## Bi3Hf4Te [P-6m2]
r²SCAN results
net magnetization: 0.0 μB per atom

## Ir2DySi2 [I4/mmm]
r²SCAN results
shear modulus μ: 116 GPa
elastic modulus: 289 GPa

## Cu3Ni4HfV16O48 [C2]
HSE results
enthalpy of formation: -2.2 eV/atom

## Cd2SeS [P3m1]
HSE06+D3 results
enthalpy of formation: -0.7 eV/atom

## Ti6Ni7Ga16 [Fm-3m], (110) surface, no spin
r²SCAN results
E_surf: 1.4 J m⁻²

## NiAs-type manganese antimonide(11-20) slab [P6_3/mmc]
r²SCAN results
adsorption energy of intact NH3 (r²SCAN): -0.86 eV

## double perovskite RuGdSr2O6(11-1) slab
r²SCAN results
E_surf: 1.1 J m⁻²

## ThRu3Si2 [P6/mmm], (20-21) surface
r2SCAN+rVV10 results
E_surf: 2.2 J m⁻²

## CrB-type niobium monoboride [Cmcm]
r²SCAN results
elongation of the Wulff shape: 1.02
flatness of the equilibrium crystal shape: 1.06
proportion of the equilibrium particle surface occupied by the dominant facet type: 39 %
weighted surface energy of the Wulff shape: 3.307 J m⁻²
energy of formation for a particle 5 nanometres in size: -0.552 eV/atom
Wadell sphericity of the Wulff polyhedron: 0.95

## Ca2Zn12Al5 [R-3m]
LDA results
compression modulus: 84 GPa

## InSc2N(10-12) slab [P6_3/mmc]
GGA-PBEsol results
E_vac − EF: 3.2 eV

## Ti3GeO8 [C222]
r²SCAN results
enthalpy of formation: -2.9 eV/atom

## nickeline (NiAs) [P63/mmc], (11-24) surface, no spin
r2SCAN+rVV10 results
E_vac − EF: 5.0 eV

## Al4Ga2O9 [P-3c1]
DD-r2SCANH with spin-orbit coupling results
lowest direct band-to-band transition energy minus band gap in DD-r2SCANH: 0.04 eV

## Ni2ThSi2 [I4/mmm]
r²SCAN results
compression modulus: 160 GPa

## Y3GaO6 [Cmc21], neutral O vacancy
r²SCAN results
change in net spin moment caused by a single vacancy: 0.00 μB